Computed values

Task: estimate the r²SCAN result for Cs4Au2HCl in P2/m.
Answer: volume 43.3 Å³/atom

Task: estimate the r²SCAN result for PbLi2GeSe4 in #121.
Answer: volume 24.0 Å³/atom

Q: What does HSE06 give for Co4CuFeSc2C2 in #139 (remark: doubtful: the cells may be in different spin or electronic states, so their differences needn't come from the stated change)?
A: The formation energy is 0.15 eV/atom.

Q: What does LDA give for Ru3Nb2HfN6 in #149?
A: The calculated band gap is 0.00 eV.

Q: What does MS0 give for Nb3TaPN3 in #8?
A: The calculated band gap is 0.00 eV.

Q: What does r²SCAN give for TiAg2BeSe4 in #82 (under 2 GPa pressure)?
A: The lattice constant a is 5.801 Å, the lattice constant c is 10.75 Å, the density is 5.403 g/cm³, the mean distance to the nearest neighbour is 2.338 Å, the shortest distance from Se to its first shell of neighbours is 2.212 Å and the longest distance from Se to its first shell of neighbours is 2.636 Å.

Task: estimate the GGA-PBEsol result for Zr2TiCu in P4/mmm.
Answer: volume 18.1 Å³/atom

Task: estimate the r²SCAN result for Sc2Te2Se in #9 (+1.5% [010]/[001] shear strain).
Answer: calculated smallest direct gap 0.853 eV

Task: estimate the r²SCAN result for full-Heusler SnCo2Sc ((001) plane strained biaxially by -1.5%) (remark: without LO-TO splitting).
Answer: highest zone-center phonon frequency 278 cm-1

Q: What does r²SCAN give for Au3Ru in #65?
A: The density of states within about 0.2 eV of the Fermi level is 0.615 states/eV per atom, the mean Fermi velocity is 4.284 10⁵ m/s, the Drude plasma energy (mean over directions) is 5.139 eV and the resistivity times mean free path, ρλ (mean over directions) is 11.88 10⁻¹⁶ Ω m².

Q: What does GGA-PBEsol give for Mg2NaKP2 in #99?
A: The calculated smallest direct gap is 1.470 eV.

Q: What does HSE06+D3(BJ) give for ThNa2Br6 in #162?
A: The calculated band gap is 5.44 eV.

Q: What does PET-OMat-S (machine-learned potential) give for Ga2Cu3Ag in #156?
A: The lowest optical phonon at the zone centre (negative if imaginary) is 21.20 cm⁻¹.

Task: estimate the GGA-PBEsol result for NbSrSbO6 in #149 (remark: doubtful: two programs disagree under PBEsol).
Answer: hole mass (harmonic mean over directions) 5.054 m_e

Q: What does r²SCAN give for CdZn2Sc3 in #123?
A: The formation energy is -0.40 eV/atom.

Task: estimate the r²SCAN result for Na3Ag2H5 in #12 (in the unit cell of K2Na3H5) (remark: without LO-TO splitting).
Answer: highest zone-center phonon frequency 1274 cm-1

Task: estimate the MS-PBEl result for AgPdPtSi in #99.
Answer: formation energy -0.41 eV/atom

Q: What does DSH give for YCsSe2 in #160?
A: The calculated smallest direct gap is 3.875 eV.

Task: estimate the r²SCAN result for Mn2VO4 in C2/m (remark: not the ground state).
Answer: lowest optical phonon at the zone centre (negative if imaginary) 112.9 cm⁻¹

Q: What does HISS give for GaNbSc2C in #123?
A: The lowest optical phonon at the zone centre (negative if imaginary) is 116.5 cm⁻¹.

Task: estimate the r²SCAN result for Cu4K4SeS3 in #44 ((010) plane strained biaxially by -2.4%).
Answer: calculated smallest direct gap 0.692 eV

Q: What does WC give for BiEr2Te in #166 (in the unit cell of Y2BiTe)?
A: The net magnetic moment is 1.23 μB/atom.

Task: estimate the GGA-PBEsol result for GaIn4P4Sb in #44 (under 3 GPa pressure).
Answer: lowest optical phonon at the zone centre (negative if imaginary) 26.79 cm⁻¹

Task: estimate the HSE06 result for Cs2Li2SnO4 in C2/m.
Answer: calculated smallest direct gap 4.493 eV and hole mass (harmonic mean over directions) 1.768 m_e

Task: estimate the PET-OMat-S (machine-learned potential) result for Ga2NiFe5 in #139.
Answer: volume 12.1 Å³/atom

Task: estimate the PET-OMAD-S (machine-learned potential) result for NbTa3 in #225.
Answer: volume 17.6 Å³/atom

Task: estimate the GGA-PBEsol result for GaO in #71 ((001) plane strained biaxially by +4.5%).
Answer: calculated band gap 1.17 eV

Task: estimate the MS0 result for TiHfN2S in #107.
Answer: hole mass (harmonic mean over directions) 0.614 m_e

Q: What does MACE-MPA-0 (machine-learned potential) give for MgSc2SnO6 in R3?
A: The volume is 11.9 Å³/atom.

Q: What does MACE-MPA-0 (machine-learned potential) give for ScYGe2O7 in #5 ((001) plane strained biaxially by -1.6%)?
A: The volume is 13.3 Å³/atom.

Task: estimate the HISS result for ZnNiRuTa in #216.
Answer: volume 13.7 Å³/atom

Task: estimate the PET-OMAD-S (machine-learned potential) result for ZrNi5 in Cmmm.
Answer: volume 11.8 Å³/atom